Calculated properties

crystal & system & theory & remark & result \\
\hline
vacuum-separated ZrO$_{2}$ (101) slab containing 12 cation planes and constructed from the non-centrosymmetric orthorhombic structure (space group Pca2_1) & polarization along c, 1 F⁻ adsorbed on the positive surface and 1 O replaced by F on the negative surface per 37 Å² cell & r2SCAN on r2SCAN+rVV10 geometries & not checked against measurements; rough, as the bare film leaves this phase & total-energy change from the pristine slab per charge pair introduced at the surfaces, with HF as reactant and H$_{2}$O as product (negative = exothermic) -3.196 eV \\
antipolar o-Hf$_{0.5}$Zr$_{0.5}$O$_{2}$ (010) film (Pbca, freestanding, 6 cation layers thick) & hkl for a 10.0 × 5.2 × 5.1 Å cell, Hf/Zr planes alternating, 2 × (O → 2 F) per face per 51 Å² & PBEsol on r2SCAN+rVV10 geometries & not checked against measurements; the bare film is only metastable & ΔE per O → 2 F exchange vs. the bare slab (HF in, H$_{2}$O out, negative if favorable) -2.711 eV \\
freestanding HfO$_{2}$ membrane with (101) faces and 5 cation layers, derived from the tetragonal P42/nmc polymorph & Miller indices based on a 3.6 × 3.6 × 5.2 Å unit cell, each surface carrying 1 extra O in peroxide form per 45 Å² cell & one-shot HSE06 on r2SCAN+rVV10 orbitals and geometries & not checked against measurements; the bare film is only metastable & adsorption energy per O atom as peroxide, relative to the bare film and O$_{2}$ (negative if favorable) -0.027 eV; ionisation potential shift relative to the clean slab (measured from the bulk valence band maximum, averaged over the two faces) 0.60 eV \\